Simulation summary

Formula, Space group, Case, Functional, Cell length a [Å], Unit-cell parameter c [Å], Mean dopant–neighbour distance over the 4 closest atoms [Å], ΔV/V (per-atom volumes) [%]
Mg3Cd3SeTe5, "P3m1, no. 156", "In_Cd defect (site 2 of 3), 16.7% In substitution", GGA-PBE, 4.603, 22.65, 2.979, 1.562